First-principles data

crystal  symmetry  case  method  mean density of states in a window of roughly ±0.4 eV centred on EF [states/eV per atom]
NbLa2MgO6  R-3  substitutional chlorine on the oxygen site (ClO), 1 out of 18  HSE03+SOC  0.217
PtBaGe3  I4mm  substitutional copper on the platinum site (CuPt), 1 out of 5  DFT-PBEsol  0.327
Hf5ScN6  C2/m  substitutional phosphorus on the nitrogen site (PN) (site 1 of 2), 1 out of 18  DFT-HSE06  0.253
HfTi2CN2  P-3m1  substitutional phosphorus on the nitrogen site (PN) (site 3 of 3), 1 out of 16  DFT-r2SCAN  0.335